Computed values

Ta (Im-3m), (110) surface, 13.9 Å film; PBEsol; γ_surf: 2.60 J/m²; vs expt.: Ta (Im-3m): mean surface energy 2.5 J/m² (at the melting point)
MgO (R-3m), neutral O vacancy, under -2.4% of biaxial strain in the (111) plane, 32-atom cell, Mg-rich; PBE; E_f: 1.33 eV
WSSe (P3m1), As(Se) (site 2 of 4), 25% As-doped; r2SCAN+D3(BJ); unit cell dimension a: 3.227 Å; unit-cell parameter c: 25.35 Å; average distance from the impurity site to the 3 nearest atoms: 2.545 Å; relative change in mean atomic volume: -0.881 %
AgBiCrMoO8 (I-4); r²SCAN; calculated energy band gap: 1.32 eV
zirconium diboride (ZrB2) (Cmmm); PBE; D(E) averaged from about 0.4 eV below to about 0.4 eV above EF: 0.099 states/eV per atom; isotropically averaged Drude plasma energy: 4.343 eV; ρ × λ (directional average): 23.67 10⁻¹⁶ Ω m²
Zn3Si2GeS9, two-dimensional (2D) nanosheet; LDA (remark: doubtful: the cell and its end members may not have kept one structure); mixing enthalpy ΔH_mix with respect to ZnSiS3 and ZnGeS3 in the same 2D structure: -23.18 meV per atom
InGa3O6 (R3), neutral V(Ga) (site 2 of 3), 40-atom simulation cell, with respect to the elemental phases; PBEsol; E_f: 9.07 eV
tungsten disilicide (WSi2), thin film exposing the (101) face, thickness of about 9 Å, with substitution of the outermost Si by Ge; PBEsol; D(E) averaged from about 0.2 eV below to about 0.2 eV above EF: 0.426 states/eV per atom